## amorphous In-Ga-Zn oxide (In:Ga:Zn = 2:1:2), Ga atom (bonded to 4 O; 3.55 Å from the defect) (the higher in coupling of 2 such) at an O vacancy with one H 2.2 Å away (charge -1; as H on metal; the missing O was bonded to 2 In and 1 Zn; the metals nearest to the vacant site are Zn at 1.7 Å, In at 2.0 Å, In at 2.4 Å, Zn at 2.9 Å and Ga at 3.5 Å)
r²SCAN results
remark: such values missed their lab check; a learned potential made the glass; metals trap two of the electrons, and in HSE06 such forms are almost never as stable as charge +1
quadrupole interaction constant C_Q of the ⁷¹Ga nucleus: 21.6 MHz
quadrupole asymmetry parameter η: 0.36

## otherwise H-covered 3C-SiC(001)-2×1, reaction SiCl2(g) → SiCl2* (addition to dangling bonds; one Si atom bonds to the bare site) at a bare Si atom, a neighbouring Si bears H, 1.52 nm² cell
ωB97M-V//r2SCAN+rVV10 results
remark: not checked against measurements
adsorption energy prior to reaction, negative for binding: -0.42 eV
reaction energy ΔE, separated reactants → product: -1.59 eV

## SiH$_2$I$_2$ + CH$_3$CH$_2$OH → SiHI$_2$OCH$_2$CH$_3$ + H$_2$ (gas-phase protonolysis)
ωB97X-D3(BJ) results
activation entropy ΔS‡ at 298 K and 1 bar for the singlet pathway from isolated reactants: -174.1 J/(mol K)
zero-point energy correction to the activation enthalpy from separated reactants (singlet pathway): -5.3 kJ/mol

## Nb at the (11-21)[1-100] symmetric tilt grain boundary in hcp Ru, one solute atom per 0.84 nm²
r²SCAN results
remark: this method missed its lab check
impurity segregation energy from substitutional solution in bulk ruthenium, energetically most favourable site (negative if bound): -0.36 eV

## bare α-Al2O3(1-102), ordered monolayer of the amine C8H19N (R-NH2 → RNH2*, R = octyl), 4.11 molecules per nm², 1 per cell
BEEF-vdW on rev-vdW-DF2 geometries results
remark: not checked against measurements
reaction energy per molecule relative to the uncoated surface and gas-phase molecules (negative = favorable): -1.81 eV

## monoclinic ZrO2 (P21/c), Ta on Zr's site next to interstitial O, charge 0, spin 1/2, about C1 symmetry, nucleus: Zr with 8 O at 2.08 to 2.36 Å, 2.11 Å from the atom with the most spin
DD-PBE0 on HSE06 geometries results
remark: this charge is never the stable one
e²qQ/h (⁹¹Zr): 26.3 MHz
spin density integrated over the atom's Voronoi cell: -0.017 electrons

## β-phase Si$_3$N$_4$(0001) with mixed surface termination, 6.0 NH$_2$ plus 6.0 NH per nm², etch step (*N)2(*NH)Si(NH2) + HBr(g) → (*N)2(*NH)SiBr + NH3(g) (HBr replacing NH2), 1.50 nm² cell
transition-state theory on ωB97M-V//r2SCAN+rVV10 with a CCSD(T) cluster correction results
remark: r2SCAN+rVV10 missed its lab check on barriers; a higher saddle may lie on the way; the saddle covers only a later part of the step
lg(k/s⁻¹) at 25 °C, reactant already adsorbed: -20.2
lg(k/s⁻¹) at 250 °C, reactant already adsorbed: -5.9
lg(k/s⁻¹) at 600 °C, reactant already adsorbed: 1.8

## a free-standing (0001) film of 3 cation layers cut from wurtzite (P63mc) GaN, 2×2 cell, with 3 × (OH⁻ added on the positive face and H⁺ added on the negative face) per 35 Å² cell
r2SCAN on r2SCAN+rVV10 geometries results
remark: not checked against measurements; sensitive to the arrangement of H
vacuum-level shift on going from the negatively to the positively polarised face: 0.64 eV

## fourth transition state in the aqueous cleavage of the Si-O bond of Si(NH2)3-OSiH3 (a cluster model of silicon oxynitride) by H2PO4⁻, 3 further explicit waters, etchant at 1 mol/L, associative path; at this point: Si-O forms
B3LYP-D4/C-PCM results
Si–O distance to the leaving group: 1.646 Å
magnitude of the imaginary vibrational frequency: 125 1/cm
bond-forming Si–O distance: 2.741 Å
angle between the forming bond and the leaving-group bond: 168 degrees

## RhCl(CO)$_2$ adsorbed on the Rh(211) surface precovered with 3.7 × 10^14 Si atoms/cm², 1.07 nm² cell
r2SCAN+rVV10//rev-vdW-DF2 results
remark: the same calculation in rev-vdW-DF2 missed its lab check on clean surfaces; a bond is so stretched that an adsorbate may be little more than its pieces; a ligand is bound by another atom than usual; an adsorbed state may be short-lived; it may split as it lands; the slab's lower magnetic state isn't used
adsorption energy E$_{ads}$ (negative = bound): -5.11 eV

## a C dangling bond (backed by three Si) with added S near the interface of SiO2 on the polar faces of 4H-SiC, 0.9 Å into the 4H-SiC from interface 2, the C face, (000-1), of 4H-SiC against SiO2
HISS results
remark: one site in one model; the site was built around H, so may be tight; a lower structure may be missing; not checked against measurements
E$_b$(S) at constant q = -1 (vs. free S atom, E$_b$ > 0 means bound): 2.06 eV
energy cost of removing the bound S as a free atom with E$_F$ at the conduction band edge of 4H-SiC: 2.06 eV

## F-substituted hexagonal La$_2$O$_3$(0001), initially bare, with 3.3 O per nm² each swapped for 2 F, reaction O(surface) + F2(g) → 2 F(surface) + 1/2 O2(g), 1.20 nm² cell
r2SCAN+rVV10 results
remark: not checked against measurements; a rebuilt layer, which a real surface needn't reach
average reaction energy from zero to this coverage: -6.31 eV